DFT results

Within DFT-PBE, Ti3NbN4 [Pm-3m] is found to have a density of electronic states g(E) within roughly 0.2 eV on either side of the Fermi level of 0.445 states/eV per atom, a VRH shear modulus G of 189.4 GPa, a Hill Young's modulus E$_{H}$ of 465.4 GPa, an elastic stiffness coefficient c$_{11}$ of 645.6 GPa, an elastic stiffness coefficient c$_{12}$ of 105.4 GPa and an elastic stiffness coefficient c$_{44}$ of 148.9 GPa. Within DFT-PBEsol, a sheet of NiPd5Br2 is found to have a density of electronic states g(E) within roughly 0.2 eV on either side of the Fermi level of 1.671 states/eV per atom, a spin polarization ratio near the Fermi energy of -53.36 % and a maximum local spin moment of 1.164 μ_B. K$_{2}$BiNbO$_{6}$ [P4/mmm] (same cell size and shape as K$_{2}$TaNbO$_{6}$) was studied in DFT (LDA) (remark: doubtful), where its density of electronic states g(E) within roughly 0.2 eV on either side of the Fermi level equals 0.087 states/eV per atom. Within DFT-PBE, lanthanum disilicide (LaSi$_{2}$) [P6/mmm] (same cell size and shape as LaGa$_{2}$) is found to have a density of electronic states g(E) within roughly 0.2 eV on either side of the Fermi level of 0.738 states/eV per atom and a Fermi velocity averaged over the Fermi surface of 5.663 10⁵ m/s. Within DFT-PBEsol, Ti$_{2}$NbCN$_{2}$ [Imm2] (same cell size and shape as Ti$_{2}$HfCN$_{2}$) is found to have a density of electronic states g(E) within roughly 0.2 eV on either side of the Fermi level of 0.383 states/eV per atom. ZrNiAl [P-62m] was studied in DFT (r2SCAN), where its density of electronic states g(E) within roughly 0.2 eV on either side of the Fermi level equals 0.476 states/eV per atom. Mn$_{6}$IrPd [P$\bar{6}$m2] ([0001] axis strained uniaxially by -1.6%) was studied in DFT-PBEsol, where its density of electronic states g(E) within roughly 0.2 eV on either side of the Fermi level equals 0.730 states/eV per atom. Within DFT-PBEsol, AlCu [P4/mmm] (same cell size and shape as CuNi) is found to have a density of electronic states g(E) within roughly 0.2 eV on either side of the Fermi level of 0.312 states/eV per atom. Zn$_{4}$Bi$_{2}$S [P4/mmm] was studied in DFT-PBE, where its density of electronic states g(E) within roughly 0.2 eV on either side of the Fermi level equals 0.386 states/eV per atom. NaSrSn$_{2}$O$_{6}$ [Cmmm] was studied in DFT (r2SCAN), where its density of electronic states g(E) within roughly 0.2 eV on either side of the Fermi level equals 0.579 states/eV per atom. InScMn$_{2}$O$_{6}$ [P$\bar{3}$m1] (magnetic ordering: ferromagnetic) was studied in DFT-PBE, where its density of electronic states g(E) within roughly 0.2 eV on either side of the Fermi level equals 0.152 states/eV per atom, its spin polarization ratio near the Fermi energy equals 17.10 % and its maximum local spin moment equals 3.825 μ_B. Within DFT (LDA), CeBC [I4mm] is found to have a density of electronic states g(E) within roughly 0.2 eV on either side of the Fermi level of 0.962 states/eV per atom and a Fermi velocity averaged over the Fermi surface of 2.325 10⁵ m/s. AgCuAl$_{3}$ [Cm] ([100] axis strained uniaxially by +2.4%) was studied in DFT-PBE, where its density of electronic states g(E) within roughly 0.2 eV on either side of the Fermi level equals 0.329 states/eV per atom. Within SCAN, tetragonal CsO2 [I4/mmm] (-2% biaxial strain in the (001) plane) is found to have a density of electronic states g(E) within roughly 0.2 eV on either side of the Fermi level of 2.269 states/eV per atom, a Fermi velocity averaged over the Fermi surface of 0.970 10⁵ m/s, an E$_{strained}$ − E$_{unstrained}$ of 4.614 meV/atom and a ⟨σ$_{∥}$⟩ (tension positive) of -1.437 GPa. Within DFT (LDA), CaF2-type nickel disilicide ([001] axis strained uniaxially by -1.2%) is found to have a density of electronic states g(E) within roughly 0.2 eV on either side of the Fermi level of 0.302 states/eV per atom and a Fermi velocity averaged over the Fermi surface of 6.930 10⁵ m/s. CdNiPCl [I$\bar{4}$m2] was studied in DFT-PBE, where its density of electronic states g(E) within roughly 0.2 eV on either side of the Fermi level equals 0.657 states/eV per atom.